crystal  space group  system  theory  remark  surface energy σ [J/m2]  experimental value
(010) orthorhombic ordered Hf₀.₅Zr₀.₅Si surface  Pmc2₁, no. 26  15.7 Å film  DFT-PBE  doubtful: it includes the strain energy of another functional's geometry  2.3  -
(001) CdSb-type ZnAs surface  -  7.6 Å film  DFT-PBE  -  0.4  -
dhcp Al  P63/mmc  (0001) surface, 4.7 Å film  DFT-PBEsol  -  0.9  Al (fcc, Fm-3m): mean surface energy = 1.1 J/m²
BaAg2SnSe4  I222  (001) surface, 12.9 Å film  DFT-r2SCAN  doubtful: it includes the strain energy of another functional's geometry  0.3  -
(010) wolframite TaInO₄ surface  -  17.4 Å film  MACE-MPA-0+D3(BJ) (machine-learned potential)  -  1.1  -
(101) L10 PtPd surface  -  6.7 Å film  DFT-PBEsol  -  1.8  -
NiSi  Pmmn  (001) surface, 9.4 Å film  WC  doubtful: it includes the strain energy of another functional's geometry  1.7  -
Cr3Te  Fm-3m  (110) surface, 8.3 Å film  MACE-MPA-0 (machine-learned potential)  -  0.6  -
AlN  F-43m  (110) surface, 4.6 Å film  DFT (LDA)  doubtful: it includes the strain energy of another functional's geometry  2.7  -
(110) tetragonal V₂N surface  I4₁/amd, no. 141  4.2 Å film  DFT-PBE  doubtful: it includes the strain energy of another functional's geometry  2.8  -
(111) cubic Co₃Fe surface  Pm3̄m, no. 221  8.0 Å film  PET-OMat-S (machine-learned potential)  -  2.2  -
(100) orthorhombic MoWTa surface  Fmm2, no. 42  7.9 Å film  PET-MAD-S 1.6 (machine-learned potential)  -  3.6  -